Calculations on TbPtC$_{2}$ in Amm2 (uniaxial strain ∥ [100]: +2%, transverse dimensions constant) with DFT-PBEsol yield a density of states within about 0.2 eV of the Fermi level of 1.931 states/eV per atom, a mean Fermi velocity of 0.671 10⁵ m/s, a spin polarisation near the Fermi level of -89.79 %, a largest spin moment on one atom of 5.739 μB, an energy relative to the unstrained cell of 2.885 meV/atom and a uniaxial stress, positive in tension of 3.181 GPa.

Calculations on ScMnGe in P-62m with DFT (r2SCAN) yield a density of states within about 0.2 eV of the Fermi level of 0.578 states/eV per atom, a spin polarisation near the Fermi level of -25.44 %, a shear modulus (Hill average) of 64.26 GPa, a Young's modulus (Hill average) of 155.0 GPa, an elastic constant C11 of 160.1 GPa and an elastic constant C12 of 40.55 GPa.